Relaxed structures from a DFT study of Ag on Ti's site in SrTiO3 (I4/mcm)

They can include metastable forms, forms that only their symmetry keeps from distorting, and reference structures, such as a clean host or a free molecule. Many lattices were held, and may come from another functional. Learned potentials proposed many of the starting structures, and made any amorphous part.

A supercell with the defect (1 Ag, 78 O, 26 Sr and 25 Ti atoms, net moment 1 μB), relaxed in HSE06:
130
Lattice="11.0356 -5.5178 0 8.2767 8.2767 3.913 -2.7588 2.759 11.7386" pbc="T T T"
Ti 0.053 -0.019 0.055
Sr 8.324 0.008 1.943
Sr 11.076 -2.751 1.958
O 8.244 -2.659 2.028
O 5.5 -0.086 2.016
O 11.014 -0.09 2.015
Sr 2.81 -0.011 1.967
Sr 5.559 2.746 1.951
O 2.736 2.866 2.009
O 9.574 -4.212 3.862
Ti 8.343 -2.753 3.875
Ti 5.581 0.007 3.895
Ti 11.102 0.003 3.894
O 4.037 1.321 3.875
O 9.568 1.315 3.908
O 15.093 1.316 3.901
O 1.287 1.431 3.89
O 6.809 1.435 3.911
O 12.333 1.431 3.9
Ti 2.818 2.763 3.885
Ti 8.342 2.757 3.887
Ti 13.861 2.762 3.886
Ti 5.576 5.514 3.88
Ti 11.109 5.51 3.895
O 9.572 6.828 3.866
O 6.817 6.955 3.889
O 4.172 -1.456 4.015
O 9.688 -1.447 4.031
O 6.925 -1.319 4.048
O 12.442 -1.325 4.026
O 4.17 4.074 4.032
O 9.689 4.07 4.017
O 15.212 4.067 4.039
O 6.93 4.197 4.023
O 12.459 4.189 4.058
Sr 2.791 0.007 5.849
O 8.274 -2.919 5.896
Sr 11.037 -2.752 5.889
Sr 8.314 -0.005 5.868
Sr 13.839 -0.001 5.853
O 5.44 0.134 5.907
O 11.033 0.092 5.924
O 13.776 2.646 5.932
O 2.739 2.671 5.923
O 8.26 2.677 5.925
Sr 5.559 2.775 5.857
Sr 11.081 2.758 5.856
Sr 16.594 2.751 5.866
Sr 8.324 5.504 5.875
Sr 13.839 5.524 5.861
O 5.494 5.601 5.923
O 11.001 5.588 5.921
O 8.273 8.165 5.887
O 6.649 -1.425 7.765
O 9.537 -1.259 7.772
Ti 11.107 0.015 7.805
Ti 5.538 0.05 7.785
Ti 2.809 2.77 7.797
Ti 8.335 2.758 7.799
Ti 13.867 2.767 7.795
O 1.267 4.04 7.822
O 6.802 4.071 7.814
O 12.319 4.057 7.807
O 4.032 4.215 7.82
O 9.56 4.199 7.829
O 15.08 4.194 7.805
Ti 5.576 5.522 7.799
Ti 11.096 5.514 7.801
Ag 8.276 -2.768 7.861
O 1.502 1.238 7.916
O 6.947 1.307 7.929
O 12.46 1.28 7.948
O 15.218 1.448 7.946
O 9.712 1.455 7.935
O 6.936 6.828 7.92
O 9.693 6.955 7.915
Ti 8.336 8.282 7.852
O 4.207 1.492 7.958
O 8.253 -2.612 9.848
O 5.488 -0.077 9.847
O 11.013 -0.091 9.842
Sr 2.808 0.008 9.79
Sr 8.314 0.005 9.77
Sr 0.031 2.759 9.793
O 2.716 2.836 9.843
Sr 5.568 2.773 9.781
O 8.249 2.831 9.837
Sr 11.066 2.764 9.773
O 13.772 2.844 9.838
O 5.501 5.43 9.836
O 11.027 5.422 9.831
Sr 2.805 5.505 9.778
Sr 8.315 5.512 9.774
Sr 13.833 5.51 9.769
Sr 5.553 8.278 9.794
O 8.27 8.334 9.808
Ti 5.584 0.004 11.703
Ti 11.066 -0.025 11.719
O 4.042 1.309 11.737
O 9.56 1.299 11.724
O 1.284 1.433 11.745
O 6.805 1.43 11.741
O 12.327 1.463 11.725
Ti 13.8 2.721 11.707
Ti 2.827 2.759 11.717
Ti 8.342 2.763 11.715
Ti 5.58 5.53 11.711
Ti 11.091 5.546 11.706
O 4.031 6.806 11.726
O 9.54 6.759 11.709
O 6.804 6.939 11.733
O 12.257 7.007 11.733
Ti 8.361 8.278 11.741
O 9.711 4.037 11.849
O 4.177 4.054 11.845
O 6.936 4.189 11.847
O 9.708 -1.449 11.865
O 6.933 -1.319 11.866
O 15.258 4 11.889
O 1.417 4.212 11.858
O 12.483 4.223 11.85
O 7.101 9.654 11.905
Sr 11.073 2.766 13.687
Sr 8.326 5.502 13.681
Sr 13.838 5.519 13.685
Sr 5.572 8.264 13.693
O 13.765 2.661 13.753
O 5.491 5.59 13.751
O 11.015 5.601 13.755
O 8.322 8.133 13.757
